- Sc4AsSe4 (space group I4/m), (110) surface, 12.0 Å film: DFT (LDA) density of electronic states g(E) within roughly 0.2 eV on either side of the Fermi level 0.324 states/eV per atom